S_Se (6-fold site) in Sc6ZrSe8 (I4/mmm, #139) (1 in every 16 substituted) was studied in LDA, where its density of states within about 0.4 eV of the Fermi level equals 0.489 states/eV per atom.